Computed values

Task: estimate the rev-vdW-DF2 result for the CoSi(100) slab with one Ni atom substituted at the Co site 0.1 Å below its Co/Si-terminated surface (remark: this method missed its lab check on pure metals).
Answer: segregation energy relative to the equivalent site 4.3 Å below the surface (negative if this site is favored) -0.39 eV

Task: estimate the PBEsol on rescaled r²SCAN geometries (VASP) result for Ge on Si's site at the intrinsic stacking fault on (111) in SiC in F4̄3m (in the q = 0 charge state) (remark: not checked against measurements).
Answer: ΔE_seg (site adjacent to the fault plane, nearest position, negative = segregation favored) -0.006 eV and segregation energy at the lowest-energy site near the fault (negative = bound) -0.016 eV